{"compound": "CsLuCdTe₃", "space_group": "Cmcm", "method": "r²SCAN+rVV10", "density ρ [g/cc]": 6.16, "formation energy ΔEcp relative to the most competing phases [meV per atom]": -13, "cohesive energy of the solid [eV/atom]": 3.61, "experimental value": "density = 6.106 g/cm³ (orthorhombic, X-ray density)"}